{"formula": "LaPdZn2Si", "sg": "I4mm", "xc": "MACE-MPA-0 (machine-learned potential)", "energy of formation [eV per atom]": -0.62}
{"formula": "HfZr2Ag", "sg": "P4/mmm", "xc": "PET-OMat-S (machine-learned potential)", "energy of formation [eV per atom]": -0.10}
{"formula": "Al6AsPS4", "sg": "C2/m", "xc": "SOGGA11", "energy of formation [eV per atom]": -0.67}
{"formula": "Cd4ZnS3Se2", "sg": "R3m", "xc": "r2SCAN meta-GGA", "energy of formation [eV per atom]": -0.81}
{"formula": "Y4Te3Se4", "sg": "C2/m", "xc": "DFT-LDA", "remark": "doubtful: it includes the strain energy of another functional's geometry", "energy of formation [eV per atom]": -1.58}
{"formula": "Ni5GeSi", "sg": "P4/mmm", "xc": "DFT (PBEsol)", "energy of formation [eV per atom]": -0.40}
{"formula": "KZrSbO5", "sg": "C2/c", "xc": "r2SCAN meta-GGA", "energy of formation [eV per atom]": -2.37}
{"formula": "B1 aluminum nitride", "xc": "PET-OMat-S+D3(BJ) (machine-learned potential)", "energy of formation [eV per atom]": -1.45, "expt.": "AlN (P63mc): formation enthalpy -76.5 kcal/mol (298 K)"}
{"formula": "CaBi2HfO6", "sg": "R3", "xc": "DFT-LDA", "remark": "doubtful: it includes the strain energy of another functional's geometry", "energy of formation [eV per atom]": -2.54}
{"formula": "tin sesquisulfide", "sg": "P-3m1", "xc": "MACE-MPA-0 (machine-learned potential)", "remark": "doubtful: it includes the strain energy of another functional's geometry", "energy of formation [eV per atom]": -0.33, "expt.": "Sn2S3 (Pnma): formation enthalpy -63 kcal/mol (298 K)"}
{"formula": "VWS2Te2", "sg": "P3m1", "xc": "r²SCAN+rVV10", "energy of formation [eV per atom]": -0.60}
{"formula": "LuCuGe", "sg": "P63mc", "xc": "DFT (PBEsol)", "energy of formation [eV per atom]": -0.69}
{"formula": "zincblende Si0.5Ge0.5", "sg": "F-43m", "xc": "DFT (PBEsol)", "energy of formation [eV per atom]": 0.02}
{"formula": "Mo2NiRh", "sg": "Cmmm", "xc": "DFT-LDA", "energy of formation [eV per atom]": -0.09}
{"formula": "LaSeO3F", "sg": "P-1", "xc": "mBEEF", "energy of formation [eV per atom]": -2.67}
{"formula": "BaVPO6", "sg": "P312", "xc": "MS1", "energy of formation [eV per atom]": -2.53}